Calculated properties

## Al10Cu3Ru2 (P-1), neutral aluminum antisite on the copper site (AlCu) (site 2 of 2), 30-atom supercell, referenced to the pure elements
r2SCAN meta-GGA results
E_form: 0.8 eV

## Ga8P5Sb3 (R3), neutral gallium-site vacancy (VGa) (next to 4 P), 32-atom supercell, referenced to the pure elements
HSE06 hybrid DFT results
remark: doubtful: it includes the strain energy of another functional's geometry
E_form: 3.1 eV